Simulation summary

| crystal | space group | theory | frequency of the lowest Γ-point optical mode (negative values denote imaginary frequencies) [1/cm] |
|---|---|---|---|
| tetragonal Co1 Ni1 Si2 Zr1 | I4̄m2 | SevenNet-0 (machine-learned potential) | 123.3 |